Within r²SCAN, Br_i migration in cubic Al (Fm-3m) (remark: not checked against measurements; the small cell strains the interstitial, raising its energy; the small cell strains the saddle, raising its energy; the barrier differs much at the rougher settings that chose the path) is found to have an Em (3D diffusion, without ZPE) of 0.37 eV and a ZPE-corrected migration barrier for 3D diffusion of 0.35 eV.

Within r2SCAN+rVV10 on rescaled r2SCAN geometries, O_i migration in tetragonal CNTi2 (I41/amd) (resting state: O_N + kicked-out N) (remark: not checked against measurements; the lowest interstitial has a host atom off its site, which may take a high barrier to reach; in the undisturbed crystal it would dissolve less, bind to vacancies much more strongly and perhaps move faster; reaching this path from the most stable site may cost more) is found to have an Em (3D diffusion, without ZPE) of 1.77 eV and a ZPE-corrected 3D migration barrier (ZPE from r2SCAN) of 1.78 eV.

F_i migration in cubic RuTi (Pm-3m) was studied in RPBE on rescaled r2SCAN geometries (remark: not checked against measurements), where its Em (3D diffusion, without ZPE) equals 0.45 eV and its ZPE-corrected 3D migration barrier (ZPE from r2SCAN) equals 0.45 eV.

N migration by the interstitial mechanism in IrO2 (P42/mnm) (at rest N takes a site of O and pushes that atom out) was studied in r²SCAN (remark: not checked against measurements), where its Em (3D diffusion, without ZPE) equals 2.40 eV and its ZPE-corrected migration barrier for 3D diffusion equals 2.33 eV.

Within r2SCAN+rVV10 on rescaled r2SCAN geometries, He_i migration in cubic Pd (Fm-3m) (remark: not checked against measurements; run without spin, though r2SCAN would give the crystal moments) is found to have an Em (3D diffusion, without ZPE) of 0.12 eV and a ZPE-corrected 3D migration barrier (ZPE from r2SCAN) of 0.09 eV.

Cl migration by the interstitial mechanism in W2C (P-31m) was studied in r²SCAN (remark: not checked against measurements; the barrier for three-dimensional diffusion is at rougher settings; reaching this path from the most stable site may cost more), where its Em (3D diffusion, without ZPE) equals 2.21 eV and its ZPE-corrected migration barrier for 3D diffusion equals 2.20 eV.

H_i migration in tetragonal Si2W (I4/mmm) was studied in RPBE on rescaled r2SCAN geometries (remark: not checked against measurements), where its Em (3D diffusion, without ZPE) equals 0.71 eV and its ZPE-corrected 3D migration barrier (ZPE from r2SCAN) equals 0.67 eV.

B_i migration in cubic V (Im-3m) was studied in r²SCAN (remark: this method missed its lab check on diffusivities; run without spin, though r2SCAN would give the crystal moments), where its Em (3D diffusion, without ZPE) equals 0.55 eV and its ZPE-corrected migration barrier for 3D diffusion equals 0.51 eV.